First-principles data

| crystal | space group | system | method | result |
|---|---|---|---|---|
| zincblende silicon carbide | - | Zn at the Si position, 3C polytype, charge +1, spin 3/2, about Td symmetry, nucleus: C with 4 Si at 1.88 to 1.89 Å, 6.02 Å from the atom with the most spin, mean of 12 alike | DFT-HSE06 | isotropic HFCC for ¹³C 0.41 MHz; axial component b of the carbon-13 hyperfine tensor (A∥ = a + 2b) 0.43 MHz; spin-up minus spin-down electron count in the atom's Voronoi cell 0.011 electrons; atomic p spin population ρ_p (PAW sphere) 0.007 electrons |
| C | Fd-3m | Ge on C's site next to interstitial C, charge +1, spin 1/2, about C1 symmetry, nucleus: C with 4 C at 1.47 to 1.58 Å, 2.24 Å from the atom with the most spin, mean of 2 alike | DFT-HSE06 | isotropic HFCC for ¹³C 26.4 MHz; axial component b of the carbon-13 hyperfine tensor (A∥ = a + 2b) 3.22 MHz; spin-up minus spin-down electron count in the atom's Voronoi cell 0.022 electrons; s-orbital spin population in the atom's PAW sphere 0.004 electrons; atomic p spin population ρ_p (PAW sphere) 0.013 electrons |